First-principles data

Calculations on the Si_i-B_Si complex in Si (charge 0, spin 1/2, about Cs symmetry, nucleus: Si with 4 Si at 2.35 to 2.36 Å, 5.61 Å from the atom with the most spin, mean of 2 alike) with HSE06 hybrid DFT (remark: this charge is never the stable one; the isotropic part lacks core polarization) yield a ²⁹Si isotropic hf coupling (A_xx + A_yy + A_zz)/3 of -22.9 MHz and an axial component b of the ²⁹Si hyperfine tensor (A∥ = a + 2b) of -2.27 MHz. Calculations on the Va_C-Va_C complex in β-SiC (3C polytype, charge +1, spin 1/2, about Cs symmetry, nucleus: Si with 3 C at 1.87 to 1.91 Å and 1 Si at 2.63 Å, with the most spin, mean of 2 alike) with DD-PBE0 on HSE06 geometries (remark: the isotropic part lacks core polarization) yield a ²⁹Si isotropic hf coupling (A_xx + A_yy + A_zz)/3 of -210 MHz and an axial component b of the ²⁹Si hyperfine tensor (A∥ = a + 2b) of -28.8 MHz. With HSE06 hybrid DFT, we obtain for the Ge_Si-C_N complex in beta-Si3N4 (charge 0, spin 1/2, on the N site with 3 Si at a mean 1.73 Å, about Cs symmetry, nucleus: Si with 4 N at 1.72 to 1.75 Å, 3.45 Å from the atom with the most spin, mean of 2 alike) (remark: the isotropic part lacks core polarization) a ²⁹Si isotropic hf coupling (A_xx + A_yy + A_zz)/3 of 2.48 MHz and an axial component b of the ²⁹Si hyperfine tensor (A∥ = a + 2b) of -0.47 MHz. With PBEsol on HSE06 geometries, we obtain for the Va_N-O_N complex in Si2N2O [#36] (charge +1, spin 1/2, about C1 symmetry, nucleus: Si with 1 O at 1.62 Å and 3 N at 1.71 to 1.73 Å, 3.0 Å from the atom with the most spin) (remark: this charge is never the stable one; the isotropic part lacks core polarization) a ²⁹Si isotropic hf coupling (A_xx + A_yy + A_zz)/3 of -20.2 MHz and an axial component b of the ²⁹Si hyperfine tensor (A∥ = a + 2b) of -1.55 MHz. Calculations on Al on Si's site next to interstitial F in α-quartz SiO2 [P3221] (charge +1, spin 1/2, about C1 symmetry, nucleus: Si with 4 O at 1.59 to 1.66 Å, 1.66 Å from the atom with the most spin) with DD-PBE0 on HSE06 geometries (remark: a lower, rearranged state exists; HSE06, which gave the structure, may spread the hole too far; the isotropic part lacks core polarization) yield a ²⁹Si isotropic hf coupling (A_xx + A_yy + A_zz)/3 of 27.3 MHz and an axial component b of the ²⁹Si hyperfine tensor (A∥ = a + 2b) of 0.65 MHz. With PBEsol on HSE06 geometries, we obtain for Si_i in zincblende Si0.5Ge0.5 (an ordered alloy, charge +1, spin 1/2, about C1 symmetry, nucleus: Si with 4 Ge at 2.39 to 2.41 Å, 3.29 Å from the atom with the most spin) (remark: this charge is never the stable one; sensitive to the k-mesh; the isotropic part lacks core polarization) a ²⁹Si isotropic hf coupling (A_xx + A_yy + A_zz)/3 of -12.3 MHz and an axial component b of the ²⁹Si hyperfine tensor (A∥ = a + 2b) of 0.38 MHz.